Calculated properties

Formula  Space group  System  experiment  Method  Remark  Result
orthorhombic Sb₂Se₃  Pnma, orthorhombic  -  band gap 1.2 eV (orthorhombic)  HSE06  -  calculated band gap Eg 1.4 eV
beryllium-doped AlP containing 47 mol% InP, with a dopant concentration of 10^16.6 cm⁻³, after growth in 10^−1 bar of hydrogen at 720 °C and anion share 0.4 followed by annealing at 550 °C  -  -  -  VASP (PBEsol with hybrid band edges)  in holes, at the solubility limit  log10 doping limit (cm⁻³) 17.03
ATS-type SiO2 at 300 K and 8 bar  -  10% CF4 in N2, emptied to 0.02 bar  -  VASP (rev-vdW-DF2)  -  adsorption working capacity 0.669 mmol/g
AlAuBa₂  P2₁/m, monoclinic  (101̄) surface plane  -  r²SCAN  -  E_vac − EF 2.6 eV
CCl₂Ti₂  R3̄m, rhombohedral  -  -  rev-vdW-DF2  -  mass density 3.85 g cm⁻³; energy above the convex hull of competing phases -105 meV per atom; Fermi-level density of states 0.33 per eV per atom
IrTi₂  I4/mmm, tetragonal  (110) surface plane  -  PBE  -  γ_surf 2.1 J m⁻²
Ac₂HgNi₂  Cmmm, orthorhombic  -  -  r²SCAN+rVV10  -  B 53 GPa; G 21 GPa; Young's modulus (Y) 57 GPa
S in Al28Ga20N48  -  -  -  Ours   (r²SCAN, Freysoldt)  -  depth of the thermodynamic transition level ε(+/−) -0.613 eV; optical ionization energy 0.000406 eV